Computed values

| Compound | Symmetry | Method | Result |
|---|---|---|---|
| Ba2CaTeO6 | Fm-3m | r²SCAN with spin–orbit coupling | valence-band spin splitting 0.00 meV; valence-band spin-splitting coefficient α 0.00 eV Å; conduction-band spin splitting Δ_c 0.00 meV; conduction-band spin-splitting coefficient α 0.00 eV Å |
| C11H9FN2O3 | P-1 | r²SCAN with spin–orbit coupling | valence-band spin splitting 0.00 meV; valence-band spin-splitting coefficient α 0.00 eV Å; conduction-band spin splitting Δ_c 0.00 meV; conduction-band spin-splitting coefficient α 0.00 eV Å |
| cesium uranium sulfide (Cs2US4) | No. 139 | r²SCAN with spin–orbit coupling | valence-band spin splitting 0.00 meV; valence-band spin-splitting coefficient α 0.00 eV Å; conduction-band spin splitting Δ_c 0.00 meV; conduction-band spin-splitting coefficient α 0.00 eV Å |
| NH4YbCl3 | No. 146 | r²SCAN with spin–orbit coupling | valence-band spin splitting 58 meV; conduction-band spin splitting Δ_c 0.00 meV; conduction-band spin-splitting coefficient α 0.12 eV Å |
| gold aluminum telluride (AuAlTe2) | No. 121 | r²SCAN with spin–orbit coupling | valence-band spin splitting 35 meV; conduction-band spin splitting Δ_c 6 meV; conduction-band spin-splitting coefficient α 0.30 eV Å |
| NbOICl2 | No. 5 | r²SCAN with spin–orbit coupling | valence-band spin splitting 11 meV; valence-band spin-splitting coefficient α 0.11 eV Å; conduction-band spin splitting Δ_c 21 meV |
| barium hafnium titanium oxide (Ba3Hf2TiO9) | No. 164 | r²SCAN with spin–orbit coupling | valence-band spin splitting 0.00 meV; valence-band spin-splitting coefficient α 0.00 eV Å; CB split-off energy 0.089 eV; conduction-band spin splitting Δ_c 0.00 meV; conduction-band spin-splitting coefficient α 0.00 eV Å |
| C6H8Cl3NO | P21/c | r²SCAN with spin–orbit coupling | valence-band spin splitting 0.00 meV; valence-band spin-splitting coefficient α 0.00 eV Å; conduction-band spin splitting Δ_c 0.00 meV; conduction-band spin-splitting coefficient α 0.00 eV Å |
| Rb2SnO2 | P212121 | r²SCAN with spin–orbit coupling | valence-band spin splitting 0.00 meV; valence-band spin-splitting coefficient α 0.06 eV Å; conduction-band spin splitting Δ_c 19 meV; conduction-band spin-splitting coefficient α 0.10 eV Å |
| C20H24N8O6S6 | No. 2 | r²SCAN with spin–orbit coupling | valence-band spin splitting 0.00 meV; valence-band spin-splitting coefficient α 0.00 eV Å; conduction-band spin splitting Δ_c 0.00 meV; conduction-band spin-splitting coefficient α 0.00 eV Å |
| Ge2As2Te5 | No. 164 | r²SCAN with spin–orbit coupling | valence-band spin splitting 0.00 meV; valence-band spin-splitting coefficient α 0.00 eV Å; conduction-band spin splitting Δ_c 0.00 meV; conduction-band spin-splitting coefficient α 0.00 eV Å |
| Li5RhO4 | P2/m | r²SCAN with spin–orbit coupling | valence-band spin splitting 0.00 meV; valence-band spin-splitting coefficient α 0.00 eV Å; conduction-band spin splitting Δ_c 0.00 meV; conduction-band spin-splitting coefficient α 0.00 eV Å |